GaAl3Sb3As in Pmm2, -0.75% biaxial strain in the (100) plane / SevenNet-l3i5 (machine-learned potential) / volume per atom: 28.4 Å³/atom